r²SCAN gives Al2 F9 In1 (P321, No. 150) (at 300 K) a frequency below which heat is carried in 100 nm grains (50%) of 82 cm-1 and a frequency below which heat is carried in 100 nm grains (90%) of 360 cm-1. r²SCAN predicts that Al1 P1 Si1 (R3m, No. 160) (at 300 K) has a frequency below which heat is carried in 100 nm grains (50%) of 153 cm-1 and a frequency below which heat is carried in 100 nm grains (90%) of 273 cm-1.